r2SCAN meta-GGA predicts that NaGaGeO4 [I-4] has a volume of 14.2 Å³/atom.
r²SCAN+D3(BJ) gives Se4O9 [R-3] (-3% biaxial strain in the (0001) plane) a volume of 12.0 Å³/atom.